First-principles data

Q: What does DFT-r2SCAN give for CuNb$_2$CS$_2$ (space group P3m1)?
A: The formation energy per atom is -0.85 eV atom⁻¹.

Q: What does HSEsol give for Mg2Ge3O8 (space group P4332)?
A: The formation energy per atom is -2.15 eV atom⁻¹.